Simulation summary

r2SCAN meta-GGA run on La3Ir2Pd2Sn4 in Immm, Sn-119 Mossbauer data finished: ⟨δ⟩ relative to CaSnO3 or SnO2 = 1.69 mm/s